Simulation summary

Sm2Pt6P3 (I41/amd) by r2SCAN meta-GGA → colour CIELAB (L*) 74, colour CIELAB (a*) -1, colour CIELAB (b*) 7, colour CIELAB (C*) 7
CaYZn2 (Fm-3m) by r2SCAN meta-GGA (remark: metallic, and in good metals electrons carry most of the heat) → electronic thermal conductivity by Wiedemann Franz at 300 K 29 W/(m K), bulk over shear modulus 1.50, longitudinal sound speed 4.57 km/s, transverse sound speed 2.71 km/s, mean sound speed 3.00 km/s, Debye temperature 314 K, minimum lattice thermal conductivity 0.68 W/(m K)
rhombohedral YRh4Ga3 (R-3m) by r2SCAN meta-GGA → electrons per atom (filled shells, Ga 4p) 2.1, band centre from the Fermi level (filled shells, Ga 4p) -4.00 eV
tetragonal La2Pd3AgGa4 (P-4m2) by r2SCAN meta-GGA → plasma frequency 4.48 eV, rms Fermi velocity 4.92 ×10⁵ m/s, resistivity times mean free path 12.6 ×10⁻¹⁶ Ω m², lowest plasma frequency 3.30 eV, highest plasma frequency 4.96 eV, resistivity times mean free path along best axis 10.0 ×10⁻¹⁶ Ω m²